Task: estimate the WC result for Au incorporated on the Cu sublattice in NbCo2Cu (Fm-3m) (1 in 8).
Answer: density of states within about 0.4 eV of the Fermi level 0.641 states/eV per atom

Q: What does hybrid DFT (HSE06) give for HgAl3GaSb4Te (Pm)?
A: The volume is 30 Å³/atom.

Q: What does DFT (r2SCAN) give for Au3SnSb2 (I4/mmm)?
A: The density of states within about 0.4 eV of the Fermi level is 0.417 states/eV per atom.

Task: estimate the PET-OMat-S (machine-learned potential) result for a (110) slab of FeCo5Al4 (P4/mmm) (4.0 Å film).
Answer: surface energy 2.1 J/m2

Task: estimate the vdW-DF-C09 result for a neutral Se antisite on the Te site (next to 2 Mo and 1 W) in a sheet of WMo2Se3Te3 (27-atom cell, from the pure elements).
Answer: formation energy -0.8 eV

Task: estimate the HSE12 result for VBiO3 (Pnma).
Answer: largest spin moment on one atom 1.668 μB

Q: What does DFT (r2SCAN) give for Zn incorporated on the Mg sublattice (site 1 of 2) in Mg3Sc9O2 (P-3m1) (1 in 6)?
A: The lattice constant a is 6.358 Å, the lattice constant c is 7.803 Å, the mean distance from the doped site to its 12 nearest neighbours is 3.144 Å and the change in volume per atom is -1.692 %.

Q: What does SevenNet-0 (machine-learned potential) give for neutral O at an interstitial site in ordered Mg0.5Zn0.5Sc (P4/mmm) (32-atom cell, from the pure elements)?
A: The formation energy is -5.0 eV.

Q: What does DFT (r2SCAN) give for a neutral Pt vacancy in Pt2CuGa3 (R-3c) (24-atom cell)?
A: The mean outward shift of the defect site's first shell of neighbours is -0.082 Å and the largest shift of a host atom is 0.111 Å.

Task: estimate the DFT (PBEsol) result for a (001) slab of Hf2TaGe6 (C222) (20.7 Å film).
Answer: density of states within about 0.2 eV of the Fermi level 0.394 states/eV per atom

Q: What does MACE-MPA-0 (machine-learned potential) give for a neutral Ga antisite on the P site (next to 4 Al) in ordered Ga0.4Al0.6P0.6Sb0.4 (Imm2) (30-atom cell, from the pure elements)?
A: The formation energy is 2.1 eV.

Task: estimate the SCAN+rVV10 result for Ru substituting for Re in KReBr6 (R-3) (1 in 4).
Answer: spin polarisation near the Fermi level 34.16 %